PBEsol gives SiCN2 (No. 31) (biaxially strained by +1% in the (001) plane) (remark: without LO-TO splitting) a highest phonon wavenumber at q = 0 (without LO–TO splitting) of 1149 cm⁻¹.